DFT results

Al2BiAsTe4 in P2/m, no. 10 by PET-OMAD-S (machine-learned potential) → frequency of the lowest Γ-point optical mode (negative values denote imaginary frequencies) -58.10 1/cm
ScZrW4 in F-43m, no. 216, -1.5% biaxial strain in the (111) plane by PET-OMAD-S (machine-learned potential) → frequency of the lowest Γ-point optical mode (negative values denote imaginary frequencies) 138.4 1/cm
ordered Cd0.75Hg0.25S0.5Te0.5 in P3m1, no. 156, -1% uniaxial strain along [0001] by DFT (PBEsol) → frequency of the lowest Γ-point optical mode (negative values denote imaginary frequencies) 18.45 1/cm
ordered Cs1.5K0.5LiP in Pm, no. 6, +1.12% shear strain between [001] and [010] by DFT (r2SCAN) → frequency of the lowest Γ-point optical mode (negative values denote imaginary frequencies) 38.02 1/cm, mean electronic dielectric constant ε_∞ 5.471, zero-frequency electronic refractive index (directional average) 2.339
Hf2ZrS3Se3 in P3m1, at 2 GPa by rVV10 → frequency of the lowest Γ-point optical mode (negative values denote imaginary frequencies) 24.49 1/cm
ordered Rb0.5Na0.5Mg0.25Zn0.75As in Fmm2, no. 42, at 1.5 GPa by PET-OMat-S+D3(BJ) (machine-learned potential) → frequency of the lowest Γ-point optical mode (negative values denote imaginary frequencies) 71.55 1/cm
MgBeSn2P2As2 in P1, no. 1, +1% biaxial strain in the (001) plane by DFT (PBEsol) → frequency of the lowest Γ-point optical mode (negative values denote imaginary frequencies) 74.39 1/cm
ordered Ga0.5Al0.5BP2 in Pm, no. 6, -2.4% biaxial strain in the (100) plane, other dimensions held by DFT (r2SCAN) → frequency of the lowest Γ-point optical mode (negative values denote imaginary frequencies) 85.79 1/cm
YSc3Al4Pb4 in Cm, no. 8, on the lattice of YSc3Al4Ge4 by SevenNet-0 (machine-learned potential) → frequency of the lowest Γ-point optical mode (negative values denote imaginary frequencies) 40.35 1/cm
ordered AgBSe0.5Te1.5 in C2, no. 5, +1.5% biaxial strain in the (001) plane by DFT (PBEsol) → frequency of the lowest Γ-point optical mode (negative values denote imaginary frequencies) 25.66 1/cm
Sc3N2S in Immm, no. 71 by hybrid DFT (HSE06) → frequency of the lowest Γ-point optical mode (negative values denote imaginary frequencies) 140.4 1/cm
SiGe in R-3m, +3% biaxial strain in the (11-20) plane by GFN1-xTB (tight binding) → frequency of the lowest Γ-point optical mode (negative values denote imaginary frequencies) 50.57 1/cm
InAlSe3 in C2/m, no. 12, at 1.5 GPa by SevenNet-l3i5+D3(BJ) (machine-learned potential) → frequency of the lowest Γ-point optical mode (negative values denote imaginary frequencies) 32.46 1/cm
tetragonal SrTiO3, +1.2% shear strain between [110] and [001] by hybrid DFT (HSE06) → frequency of the lowest Γ-point optical mode (negative values denote imaginary frequencies) -109.4 1/cm
Ta3Nb2N5 in P-6m2 by DFT (PBEsol) → frequency of the lowest Γ-point optical mode (negative values denote imaginary frequencies) 93.74 1/cm
MgLaSn in P4/nmm, no. 129 by MACE-MPA-0 (machine-learned potential) → frequency of the lowest Γ-point optical mode (negative values denote imaginary frequencies) 51.32 1/cm
Sc2Ru2Al in Immm, no. 71, on the lattice of Sc2Co2Al by MACE-MPA-0 (machine-learned potential) → frequency of the lowest Γ-point optical mode (negative values denote imaginary frequencies) 111.2 1/cm
Sr2SnPbSi in Pm by PET-MAD-S 1.6 (machine-learned potential) → frequency of the lowest Γ-point optical mode (negative values denote imaginary frequencies) 52.08 1/cm
orthorhombic InVO4, +1.5% shear strain between [010] and [001] by hybrid DFT (HSE06) → frequency of the lowest Γ-point optical mode (negative values denote imaginary frequencies) 109.5 1/cm
RbCsMgCl4 in I4mm by DFT (r2SCAN) → frequency of the lowest Γ-point optical mode (negative values denote imaginary frequencies) 51.79 1/cm, mean electronic dielectric constant ε_∞ 2.532, zero-frequency electronic refractive index (directional average) 1.591, optical anisotropy Δn (n_e − n_o) -0.015
LiNbO3-type ZnSnO3, +2% biaxial strain in the (11-20) plane by DFT (r2SCAN) → frequency of the lowest Γ-point optical mode (negative values denote imaginary frequencies) 99.62 1/cm, mean electronic dielectric constant ε_∞ 4.408, zero-frequency electronic refractive index (directional average) 2.100
TiCu2Al in Fm-3m, no. 225, -3% uniaxial strain along [110] by DFT (PBEsol) → frequency of the lowest Γ-point optical mode (negative values denote imaginary frequencies) 139.7 1/cm
Nb3Au2 in I4/mmm, no. 139, +2.4% biaxial strain in the (001) plane, other dimensions held by hybrid DFT (HSE06) → frequency of the lowest Γ-point optical mode (negative values denote imaginary frequencies) 85.80 1/cm
TiPdAu in I4mm, no. 107, -1.5% biaxial strain in the (110) plane by hybrid DFT (HSE06) → frequency of the lowest Γ-point optical mode (negative values denote imaginary frequencies) 132.2 1/cm
CdIn2SiN4 in I-42m by MACE-MPA-0 (machine-learned potential) → frequency of the lowest Γ-point optical mode (negative values denote imaginary frequencies) 106.6 1/cm
Sr2Rh in Fm-3m, no. 225 by hybrid DFT (HSE06) → frequency of the lowest Γ-point optical mode (negative values denote imaginary frequencies) 91.66 1/cm
BaAg3Si in R3m by PET-MAD-S 1.6 (machine-learned potential) → frequency of the lowest Γ-point optical mode (negative values denote imaginary frequencies) -26.25 1/cm
Au2AgZn in P4mm by DFT (PBEsol) → frequency of the lowest Γ-point optical mode (negative values denote imaginary frequencies) 71.82 1/cm, ρ_ph(300 K) in the ab plane 6.098 micro-ohm cm, phonon-limited resistivity along the c axis at 300 K 7.115 micro-ohm cm, λ 0.353, mean free path of electrons at 300 K 14.69 nm
Ti6PdPt in Pm-3, no. 200, +2.25% biaxial strain in the (110) plane, other dimensions held by PET-OMat-S (machine-learned potential) → frequency of the lowest Γ-point optical mode (negative values denote imaginary frequencies) 111.9 1/cm
Ba2LaRuO6 in P-1, no. 2, at 4 GPa by DFT (PBEsol) (remark: not the ground state) → frequency of the lowest Γ-point optical mode (negative values denote imaginary frequencies) 59.81 1/cm
Li2CaSi in F-43m by PET-OMat-S (machine-learned potential) → frequency of the lowest Γ-point optical mode (negative values denote imaginary frequencies) 159.1 1/cm
SrAu2GaSn in Imm2, no. 44 by HSE03 → frequency of the lowest Γ-point optical mode (negative values denote imaginary frequencies) 40.96 1/cm